DFT results

compound, symmetry, method, result
monoclinic Pu2SrNaTe4, P2/m, r²SCAN+rVV10, Pu-site μ_spin magnitude (incl. SOC) 5.06 μ_B; net spin magnetic moment including spin–orbit interaction 10.70 μB per formula unit
tetragonal SnV2Ti, P4_2/mmc, r2SCAN, V-site μ_spin magnitude (incl. SOC) 1.77 μ_B
hexagonal Fe2Ba3TeO9, P6_3mc, r²SCAN+U, Fe-site μ_spin magnitude (incl. SOC) 3.82 μ_B
monoclinic Co2PbCl6, C2/m, r²SCAN+U+rVV10, Co-site μ_spin magnitude (incl. SOC) 2.58 μ_B
monoclinic PaCu2Ba2S5, C2/m, r2SCAN, Pa-site μ_spin magnitude (incl. SOC) 0.64 μ_B
monoclinic PtHg2Li3O6, C2/m, r2SCAN, Pt-site μ_spin magnitude (incl. SOC) 0.16 μ_B
tetragonal Co3W, I4/mmm, r2SCAN, W-site μ_spin magnitude (incl. SOC) 0.18 μ_B; net spin magnetic moment including spin–orbit interaction 2.16 μB per formula unit
Ra2UPuO6, Fm-3m, r²SCAN+U, U-site μ_spin magnitude (incl. SOC) 0.93 μ_B; Pu-site μ_spin magnitude (incl. SOC) 4.07 μ_B; net spin magnetic moment including spin–orbit interaction 5.77 μB per formula unit